As-doped 4H-SiC (P6₃mc, 0.781% of Si sites substituted, 3.8×10²⁰ cm⁻³), r2SCAN cell dimensions of the dopant-free crystal, periodic neutral dopants, k site 4-fold coordinated by C, local point group 3m, spin-orbit effects excluded | TASK on r²SCAN geometries (remark: not checked against measurements; another form is close in energy, and other methods may prefer it) | rms electron–impurity matrix element times supercell volume at momentum transfer 1.18 Å⁻¹, 0.00 eV from the band edge 20 eV Å³
In-site-doped InAs (F-43m) with 5.6×10²⁰ Sn atoms per cm³ (3.12% of that sublattice), periodic dopant array, charge state q = 0, cell fixed to the undoped r2SCAN+rVV10 lattice, no SOC | LAK on r²SCAN geometries (remark: not checked against measurements) | rms electron–impurity matrix element times supercell volume at momentum transfer 0.90 Å⁻¹, 1.27 eV from the band edge 170 eV Å³
ZnO:Ga (P6₃mc) with [Ga] = 8.8×10²⁰ cm⁻³ (2.08% of Zn sites), neutral dopants on a regular lattice, r2SCAN cell of the dopant-free crystal, SOC off | HSE06 on r²SCAN geometries (remark: not checked against measurements) | rms electron–impurity matrix element times supercell volume at momentum transfer 0.60 Å⁻¹, 1.05 eV from the band edge 52 eV Å³
InGaZnO4 (R3m) with Ca on 6.25% of the Zn sites (7.7×10²⁰ cm⁻³), crystal with Ga and Zn in separate layers, periodic array of neutral dopants, at the undoped r2SCAN lattice, no spin-orbit coupling | LAK on r²SCAN geometries (remark: not checked against measurements) | rms electron–impurity matrix element times supercell volume at momentum transfer 0.60 Å⁻¹, 1.09 eV from the band edge 24 eV Å³
rhombohedral InGaZnO4 (R3m) with Sn substituting for 11.1% of the Ga (1.4×10²¹ dopants per cm³), crystalline, Ga and Zn in distinct layers, ordered neutral dopants, lattice constants fixed at pristine r2SCAN values, SOC neglected | LAK on r²SCAN geometries (remark: not checked against measurements) | rms electron–impurity matrix element times supercell volume at momentum transfer 0.73 Å⁻¹, 1.51 eV from the band edge 110 eV Å³
rhombohedral InGaZnO4 (R3m) with Hf substituting for 25% of the In (3.1×10²¹ dopants per cm³), crystalline, Ga and Zn in distinct layers, ordered neutral dopants, lattice constants fixed at pristine r2SCAN values, SOC neglected | HSE06 on r²SCAN geometries (remark: not checked against measurements) | rms electron–impurity matrix element times supercell volume at momentum transfer 1.12 Å⁻¹, 2.69 eV from the band edge 19 eV Å³
Fd-3m Ge_(1−x)C_x with x = 0.463% (2.0×10²⁰ substitutional C atoms per cm³), neutral dopants arranged periodically, fixed undoped r2SCAN cell, without spin-orbit interaction, Ec evaluated at L | LAK on r²SCAN geometries (remark: not checked against measurements) | rms electron–impurity matrix element times supercell volume at momentum transfer 1.11 Å⁻¹, 0.03 eV from the band edge 150 eV Å³
tungsten-doped β-Ga2O3 (C2/m) at a doping level of 6.3×10²⁰ cm⁻³ (1.67% of the gallium sites), neutral dopant in a periodic supercell, site coordinated by 6 O, undoped r2SCAN lattice parameters, Cs site symmetry, without SOC | LAK on r²SCAN geometries (remark: not checked against measurements; dopant states pin the Fermi level, so the carrier count is an estimate) | rms electron–impurity matrix element times supercell volume at momentum transfer 0.56 Å⁻¹, 0.92 eV from the band edge 31 eV Å³